[r²SCAN] lithium palladium platinum hydride Li2PdPtH2 (P4/mmm): total magnetic moment per atom = 0.00 μB per atom
[r2SCAN+rVV10] silver cadmium tantalum sulfide AgCdTaS4 (I222): total magnetic moment per atom = 0.00 μB per atom
[r2SCAN+rVV10] gallium tin iodide Ga2SnI2 (I-4m2): total magnetic moment per atom = 0.00 μB per atom
[rev-vdW-DF2] CClF3 (Cmc21): total magnetic moment per atom = 0.00 μB per atom
[r²SCAN] Ba2ZnP2 (Ibam): total magnetic moment per atom = 0.00 μB per atom
[r²SCAN] ThSe (Fm-3m): total magnetic moment per atom = 0.00 μB per atom
[GGA-PBE] CoNiCuAl3 intermetallic (P2/m): total magnetic moment per atom = 0.00 μB per atom
[rev-vdW-DF2] hafnium bismuth hydride Hf2BiH2 (P-3m1): total magnetic moment per atom = 0.00 μB per atom
[GGA-PBEsol] MgSn intermetallic (P4/mmm): total magnetic moment per atom = 0.00 μB per atom
[r2SCAN+rVV10] LiInHPO3 (C2): total magnetic moment per atom = 0.00 μB per atom
[r²SCAN] zirconium vanadium oxide Zr2V2O9 (Cmce): total magnetic moment per atom = 0.00 μB per atom
[r2SCAN+rVV10] Cs2TiO2F2 (Fmm2): total magnetic moment per atom = 0.00 μB per atom
[r²SCAN] Li2Sr2H5Cl (P4mm): total magnetic moment per atom = 0.00 μB per atom
[r2SCAN+D4] (NO)(BrF4) (I4cm): total magnetic moment per atom = 0.00 μB per atom
[r2SCAN+rVV10] strontium hafnium sulfide SrHfS3 (Cmcm): total magnetic moment per atom = 0.00 μB per atom
[r²SCAN] magnesium molybdenum silicide MgMo2Si4 (I4/mmm): total magnetic moment per atom = 0.00 μB per atom
[r²SCAN] GeSi2O6 (P21): total magnetic moment per atom = 0.00 μB per atom
[r²SCAN] RbSnF3 (P21/m): total magnetic moment per atom = 0.00 μB per atom
[r²SCAN] RbCu4HgP2 (I4/mmm): total magnetic moment per atom = 0.00 μB per atom
[r²SCAN] Ba2Sn(BO3)2 (C2/m): total magnetic moment per atom = 0.00 μB per atom
[r²SCAN] LiPrHoAl intermetallic (F-43m) (remark: 4f moments left out): total magnetic moment per atom = 0.00 μB per atom
[r²SCAN] ScPdAu3 intermetallic (Cm): total magnetic moment per atom = 0.00 μB per atom
[HSE] lithium hafnium nitride Li2HfN2 (P-3m1): total magnetic moment per atom = 0.00 μB per atom
[r2SCAN+rVV10] thallium palladium selenide TlPd2Se3 (R-3m): total magnetic moment per atom = 0.00 μB per atom
[r2SCAN+rVV10] KPF6 (R-3): total magnetic moment per atom = 0.00 μB per atom
[r2SCAN+rVV10] palladium gallium chloride PdGa2Cl6 (Fm-3m): total magnetic moment per atom = 0.00 μB per atom
[r2SCAN+rVV10] PbW2O2Cl6 (Immm): total magnetic moment per atom = 0.00 μB per atom
[r²SCAN] rubidium sodium gold telluride Rb2Na2Au2Te5 (Imm2): total magnetic moment per atom = 0.00 μB per atom
[r2SCAN+U] Ni2InSbO6 (R3): total magnetic moment per atom = 0.00 μB per atom
[HSE] Cd2GeO4 (I4/mmm): total magnetic moment per atom = 0.00 μB per atom
[r2SCAN+rVV10] yttrium scandium chloride YScCl6 (R3): total magnetic moment per atom = 0.00 μB per atom
[r2SCAN+rVV10] CsCl-type CaTl (Pm-3m): total magnetic moment per atom = 0.00 μB per atom